Simulation summary

surface reaction SiCl4(ad) → SiCl3(ad) + Cl(ad) on the Si termination of tetragonal WSi2(112) in the presence of preadsorbed Si (14.5 atoms per nm²), surface cell area 1.24 nm²
functional: harmonic transition-state theory on RPBE//rev-vdW-DF2
remark: an adsorbed state may be short-lived; the search may have missed a lower arrangement of the layer; the saddle is mainly another motion than the bond's breaking; the reactant is unbound in this method, so this means little
log10(kf/s⁻¹) at 200 °C: 5.3
log10(kf/s⁻¹) at 300 °C: 6.5
log10(kf/s⁻¹) at 400 °C: 7.4

CH3CH2CH2CH2(ads) → CH3CH2CH2CH(ads) + H(ads) on tetragonal MoSi2(110) (Mo/Si termination)
functional: harmonic transition-state theory on r2SCAN+rVV10//rev-vdW-DF2
remark: the same calculation in rev-vdW-DF2 missed its lab check on barriers
log10(kf/s⁻¹) at 200 °C: 7.2
log10(kf/s⁻¹) at 300 °C: 8.2
log10(kf/s⁻¹) at 400 °C: 8.9
log10 of the reverse reaction rate per site in s⁻¹ at unit coverages and 300 °C: 5.8

N2H4(ads) → NH2NH(ads) + H(ads) on acetylacetonate-covered Ir(111) (1.9 ligands/nm²), 1.61 nm² cell, acac: acetylacetonate
functional: harmonic transition-state theory on rev-vdW-DF2
remark: this method missed its lab check on clean surfaces' barriers
log10(kf/s⁻¹) at 200 °C: 6.7
log10(kf/s⁻¹) at 300 °C: 7.6
log10(kf/s⁻¹) at 400 °C: 8.2
log10 of the reverse reaction rate per site in s⁻¹ at unit coverages and 300 °C: 6.9

dissociation of Si(CH3)2(OC(CH3)(CHC(CH3)(O)))* into acac* and Si(CH3)2* on the Pt(111) surface, acac: acetylacetonate
functional: harmonic transition-state theory on optB88-vdW//rev-vdW-DF2
remark: the same calculation in rev-vdW-DF2 missed its lab check on barriers
log10(kf/s⁻¹) at 200 °C: 7.1
log10(kf/s⁻¹) at 300 °C: 8.4
log10(kf/s⁻¹) at 400 °C: 9.3
log10 of the reverse reaction rate per site in s⁻¹ at unit coverages and 300 °C: 12.8

surface reaction Mo(HBr)(NH)Br3(ads) → Mo(NH)Br3(ads) + HBr(ads) on Mo/N-terminated β-Mo2N(001)
functional: harmonic transition-state theory on r2SCAN+rVV10//rev-vdW-DF2
remark: the same calculation in rev-vdW-DF2 missed its lab check on barriers
log10(kf/s⁻¹) at 200 °C: 4.8
log10(kf/s⁻¹) at 300 °C: 6.3
log10(kf/s⁻¹) at 400 °C: 7.4

elementary step SiH2Cl2* → SiHCl2* + H* on the Cl-precovered (8.8 per nm²) Si-terminated RhSi(011) surface of MnP type, axes b < a < c, surface cell area 1.58 nm²
functional: harmonic transition-state theory on rev-vdW-DF2
remark: this method missed its lab check on clean surfaces' barriers
log10(kf/s⁻¹) at 200 °C: 3.1
log10(kf/s⁻¹) at 300 °C: 4.5
log10(kf/s⁻¹) at 400 °C: 5.5
log10 of the reactive sticking coefficient at 300 °C, neglecting site blocking by the layer: -9.1

reaction Al(CH3)2Cl* → Al(CH3)Cl* + CH3* on Al/Ni-terminated NiAl(110) precovered with 3.0 Me-amd per nm², 1.64 nm² cell, Me-amd: N,N'-dimethylacetamidinate
functional: harmonic transition-state theory on RPBE//rev-vdW-DF2
remark: may be too fast, as any rise to the separated fragments isn't counted; the reactant is unbound in this method, so this means little
log10(kf/s⁻¹) at 200 °C: -19.4
log10(kf/s⁻¹) at 300 °C: -14.2
log10(kf/s⁻¹) at 400 °C: -10.6

SiI2OCH(CH3)2(ads) → SiIOCH(CH3)2(ads) + I(ads) on Ti5Si3(0001) with mixed Si/Ti termination
functional: harmonic transition-state theory on RPBE//rev-vdW-DF2
remark: the program warned about an electronic state; the barrier may be far too high, as the path may not begin at the reactant's lowest pose
log10(kf/s⁻¹) at 200 °C: 6.8
log10(kf/s⁻¹) at 300 °C: 7.8
log10(kf/s⁻¹) at 400 °C: 8.5
log10 of the reverse reaction rate per site in s⁻¹ at unit coverages and 300 °C: -3.1

the reaction Cu(hfac)(cod)* → Cu(cod)* + hfac* on Al-terminated θ-CuAl2(001) precovered with 13.7 H per nm², 1.83 nm² cell, cod: 1,5-cyclooctadiene, hfac: hexafluoroacetylacetonate
functional: harmonic transition-state theory on RPBE//rev-vdW-DF2
remark: the surface itself rearranges; the layer rearranges into a higher form than its reference, and a lower one may exist; an adsorbed state may be short-lived; it may split as it lands; the barrier may be too high, as the path starts above the reactants' lowest state; the saddle has no imaginary mode on a rigid slab; may include a further rebuilding of the surface; may be too fast, as any rise to the separated fragments isn't counted
log10(kf/s⁻¹) at 200 °C: 4.4
log10(kf/s⁻¹) at 300 °C: 5.8
log10(kf/s⁻¹) at 400 °C: 6.7

loss of a C atom from CH3C* to the Co/Si-terminated CoSi2(110) surface, leaving CH3* + C*
functional: harmonic transition-state theory on rev-vdW-DF2
remark: this method missed its lab check on barriers
log10(kf/s⁻¹) at 200 °C: -7.9
log10(kf/s⁻¹) at 300 °C: -4.2
log10(kf/s⁻¹) at 400 °C: -1.7
log10 of the reverse reaction rate per site in s⁻¹ at unit coverages and 300 °C: 2.5

Ru(acac)3(ads) → Ru(acac)2(ads) + acac(ads) on CO-precovered Ru(0001) (5.7 CO/nm²), 1.59 nm² cell, acac: acetylacetonate
functional: harmonic transition-state theory on rev-vdW-DF2
remark: this method missed its lab check on clean surfaces' barriers; the path may rise further; only an estimate, as no saddle converged; may be too fast, as any rise to the separated fragments isn't counted
log10(kf/s⁻¹) at 200 °C: 4.0
log10(kf/s⁻¹) at 300 °C: 5.5
log10(kf/s⁻¹) at 400 °C: 6.5

the reaction CH3CH2OH* → CH3CH2O* + H* on Rh(111) precovered with 1.9 (MeCp) per nm², 1.57 nm² cell
functional: harmonic transition-state theory on r2SCAN+rVV10//rev-vdW-DF2
remark: the same calculation in rev-vdW-DF2 missed its lab check on clean surfaces' barriers; the slab's lower magnetic state isn't used
log10(kf/s⁻¹) at 200 °C: 7.5
log10(kf/s⁻¹) at 300 °C: 8.4
log10(kf/s⁻¹) at 400 °C: 9.0
log10 of the reverse reaction rate per site in s⁻¹ at unit coverages and 300 °C: 5.7

reaction SiH3Cl* → SiH2Cl* + H* on Si-terminated PtSi(011) (axes b < a < c) precovered with 17.7 Pt per nm², surface cell area 1.58 nm²
functional: harmonic transition-state theory on RPBE//rev-vdW-DF2
remark: an adsorbed state may be short-lived; it may split as it lands; the path may rise further; only an estimate, as no saddle converged; further bonds break past the saddle; the reactant is unbound in this method, so this means little
log10(kf/s⁻¹) at 200 °C: 12.2
log10(kf/s⁻¹) at 300 °C: 12.2
log10(kf/s⁻¹) at 400 °C: 12.2

the reaction CH3CH* → CH3* + CH* on Al-terminated Ni2Al3(10-11)
functional: harmonic transition-state theory on optB88-vdW//rev-vdW-DF2
remark: the same calculation in rev-vdW-DF2 missed its lab check on barriers
log10(kf/s⁻¹) at 200 °C: -2.2
log10(kf/s⁻¹) at 300 °C: 0.6
log10(kf/s⁻¹) at 400 °C: 2.6
log10 of the reverse reaction rate per site in s⁻¹ at unit coverages and 300 °C: -10.0

reaction Zr(CH3)2(a) + H(a) → Zr(CH3)(a) + CH4(a) on Al-terminated (110) D0₂₃-ZrAl3
functional: harmonic transition-state theory on RPBE//rev-vdW-DF2
remark: the saddle is only one stage's, and another may be higher; DFT didn't follow the whole path
log10 of the forward reaction rate per site in s⁻¹ at unit coverages and 200 °C: 5.1
log10 of the forward reaction rate per site in s⁻¹ at unit coverages and 300 °C: 6.6
log10 of the forward reaction rate per site in s⁻¹ at unit coverages and 400 °C: 7.7
log10 of the reverse reaction rate per site in s⁻¹ at unit coverages and 300 °C: 1.9

the reaction Si2H6* → 2 SiH3* on Si-terminated NbSi2(10-12) precovered with 7.8 CH3O per nm², 1.53 nm² cell
functional: harmonic transition-state theory on r2SCAN+rVV10//rev-vdW-DF2
remark: the same calculation in rev-vdW-DF2 missed its lab check on clean surfaces' barriers; the surface itself rearranges; an adsorbed state may be short-lived; it may split as it lands; the barrier may be too low, as DFT didn't follow the whole path
log10(kf/s⁻¹) at 200 °C: -20.7
log10(kf/s⁻¹) at 300 °C: -15.2
log10(kf/s⁻¹) at 400 °C: -11.3

reaction HfCp2Cl2* → HfCpCl2* + (Cp)* on Hf/N-terminated HfN(100)
functional: harmonic transition-state theory on rev-vdW-DF2
remark: this method missed its lab check on barriers; DFT didn't follow the whole path
log10(kf/s⁻¹) at 200 °C: 11.9
log10(kf/s⁻¹) at 300 °C: 11.9
log10(kf/s⁻¹) at 400 °C: 11.9
log10 of the reverse reaction rate per site in s⁻¹ at unit coverages and 300 °C: -2.4
log10 of the reaction probability per gas-surface collision at 300 °C: 0.0

CH3CH(CH3)N* → CH3C(CH3)N* + H* on Al/Cu-terminated η2-CuAl(001) (axes b < c < a)
functional: harmonic transition-state theory on optB88-vdW//rev-vdW-DF2
remark: the same calculation in rev-vdW-DF2 missed its lab check on barriers
log10(kf/s⁻¹) at 200 °C: 13.0
log10(kf/s⁻¹) at 300 °C: 13.1
log10(kf/s⁻¹) at 400 °C: 13.1
log10 of the reverse reaction rate per site in s⁻¹ at unit coverages and 300 °C: 8.1

reaction Co(tmeda)Cl* → CoCl* + tmeda* on Co(0001), tmeda: tetramethylethylenediamine
functional: harmonic transition-state theory on optB88-vdW//rev-vdW-DF2
remark: the same calculation in rev-vdW-DF2 missed its lab check on barriers; a pose with a barely broken bond is lower; no saddle, and the path may rise further
log10(kf/s⁻¹) at 200 °C: 3.4
log10(kf/s⁻¹) at 300 °C: 5.2
log10(kf/s⁻¹) at 400 °C: 6.4

CO* → C* + O* step on the Si-terminated NiSi2(111) surface at an Si precoverage of 15.6 atoms per nm², surface cell area 1.15 nm²
functional: harmonic transition-state theory on r2SCAN+rVV10//rev-vdW-DF2
remark: the same calculation in rev-vdW-DF2 missed its lab check on clean surfaces' barriers; the barrier may be too high, as the path starts above the reactants' lowest state; the surface itself rearranges
log10(kf/s⁻¹) at 200 °C: 0.3
log10(kf/s⁻¹) at 300 °C: 1.9
log10(kf/s⁻¹) at 400 °C: 3.0
log10 of the reaction probability per gas-surface collision at 300 °C: -11.0

ligand loss from adsorbed Mo(N(CH3)2)4 to adsorbed Mo(N(CH3)2)3 plus adsorbed N(CH3)2 on the (321) face of molybdenum precovered with 5.4 Si per nm², surface cell area 1.67 nm²
functional: harmonic transition-state theory on optB88-vdW//rev-vdW-DF2
remark: the same calculation in rev-vdW-DF2 missed its lab check on clean surfaces' barriers; the barrier may be too high, as the path starts above the reactants' lowest state; only an estimate, as no saddle converged; may be too fast, as any rise to the separated fragments isn't counted
log10(kf/s⁻¹) at 200 °C: 5.5
log10(kf/s⁻¹) at 300 °C: 6.9
log10(kf/s⁻¹) at 400 °C: 7.9
log10 of the reaction probability per gas-surface collision at 300 °C: -0.2

the reaction Ni(EtCp)2* → Ni(EtCp)* + (EtCp)* on Ni/Si-terminated NiSi(111) precovered with 2.6 H per nm², 1.54 nm² cell
functional: harmonic transition-state theory on optB88-vdW//rev-vdW-DF2
remark: the same calculation in rev-vdW-DF2 missed its lab check on clean surfaces' barriers; DFT didn't follow the whole path; may be too fast, as any rise to the separated fragments isn't counted
log10(kf/s⁻¹) at 200 °C: -0.7
log10(kf/s⁻¹) at 300 °C: 1.7
log10(kf/s⁻¹) at 400 °C: 3.4

elementary step Si3H8* → SiH3SiHSiH3* + H* on RuSi(110) (CsCl structure, Ru/Si termination) precovered with 14.4 Si nm⁻², surface cell area 0.97 nm²
functional: harmonic transition-state theory on RPBE//rev-vdW-DF2
remark: the surface itself rearranges; the reactant is unbound in this method, so this means little
log10(kf/s⁻¹) at 200 °C: 5.8
log10(kf/s⁻¹) at 300 °C: 6.9
log10(kf/s⁻¹) at 400 °C: 7.7

the reaction SiH2Cl2* → SiHCl2* + H* on Si-terminated Mo3Si(110) precovered with 8.9 Cl per nm², 1.35 nm² cell
functional: harmonic transition-state theory on RPBE//rev-vdW-DF2
remark: it may split as it lands; the barrier may be too low, as DFT didn't follow the whole path; the reactant is unbound in this method, so this means little
log10(kf/s⁻¹) at 200 °C: -21.3
log10(kf/s⁻¹) at 300 °C: -15.7
log10(kf/s⁻¹) at 400 °C: -11.8

AlH(CH3)2* → AlH(CH3)* + CH3* on Al-terminated RuAl(100) with 11.2 CO nm⁻² preadsorbed, surface cell area 1.07 nm²
functional: harmonic transition-state theory on rev-vdW-DF2
remark: this method missed its lab check on clean surfaces' barriers; an adsorbed state may be short-lived; the layer rearranges into a higher form than its reference, and a lower one may exist; the barrier may be too low, as DFT didn't follow the whole path
log10(kf/s⁻¹) at 200 °C: -10.1
log10(kf/s⁻¹) at 300 °C: -6.4
log10(kf/s⁻¹) at 400 °C: -3.8

the reaction Ti(N(CH3)2)Cl* → Ti(N(CH3)2)* + Cl* on Si/Ti-terminated C54-TiSi2(131) (axes a < b < c)
functional: harmonic transition-state theory on optB88-vdW//rev-vdW-DF2
remark: the same calculation in rev-vdW-DF2 missed its lab check on barriers; the saddle has no imaginary mode on a rigid slab
log10(kf/s⁻¹) at 200 °C: -1.2
log10(kf/s⁻¹) at 300 °C: 1.2
log10(kf/s⁻¹) at 400 °C: 2.9
log10 of the reverse reaction rate per site in s⁻¹ at unit coverages and 300 °C: 10.0

elementary step Al(CH3)2Cl* → Al(CH3)2* + Cl* on the Al/Sc-terminated Al3Sc(111) surface precovered by 2.5 Me-amd nm⁻², 2.03 nm² cell, Me-amd: N,N'-dimethylacetamidinate
functional: harmonic transition-state theory on RPBE//rev-vdW-DF2
remark: may be too fast, as any rise to the separated fragments isn't counted; the reactant is unbound in this method, so this means little
log10(kf/s⁻¹) at 200 °C: 6.5
log10(kf/s⁻¹) at 300 °C: 7.5
log10(kf/s⁻¹) at 400 °C: 8.2

elementary step SiH3Cl* → SiH3* + Cl* on TaSi2(10-12) (Si termination) with N(CH3)2 pre-adsorbed at 3.9 per nm², surface cell area 1.53 nm²
functional: harmonic transition-state theory on optB88-vdW//rev-vdW-DF2
remark: the same calculation in rev-vdW-DF2 missed its lab check on clean surfaces' barriers; a pose with a barely broken bond is lower; an adsorbed state may be short-lived; the layer rearranges into a higher form than its reference, and a lower one may exist
log10(kf/s⁻¹) at 200 °C: -0.8
log10(kf/s⁻¹) at 300 °C: 1.2
log10(kf/s⁻¹) at 400 °C: 2.6